Computed values

1. amorphous Ga-Zn oxide (Ga:Zn = 2:1), O atom (bonded to 2 Ga and 1 Zn; 2.77 Å from the defect) at interstitial H (charge -1; as a hydroxyl; nearest metals Zn at 2.2 Å, Zn at 2.5 Å, Ga at 2.5 Å, Ga at 2.7 Å and Ga at 2.7 Å): HSE06 on r²SCAN geometries (remark: such values missed their lab check; a learned potential made the glass; the structure isn't a minimum in HSE06; metals trap two of the electrons; includes a lasting rearrangement of the glass) ¹⁷O quadrupolar coupling constant C_Q -4.28 MHz
2. non-crystalline In–Ga–Zn oxide with [In]:[Ga]:[Zn] = 1:4:1, O atom (bonded to 3 In; 3.31 Å from the defect) at an O vacancy holding one H (charge -1; as H on metal; the missing O was bonded to 3 Ga; nearest metals Ga at 1.5 Å, Ga at 2.1 Å, Ga at 2.4 Å, Ga at 3.7 Å and Ga at 3.8 Å): DFT-r2SCAN (remark: such values missed their lab check; a learned potential made the glass; metals trap two of the electrons, and in HSE06 such forms are almost never as stable as charge +1) ¹⁷O quadrupolar coupling constant C_Q 4.92 MHz, quadrupolar asymmetry parameter η_Q 0.30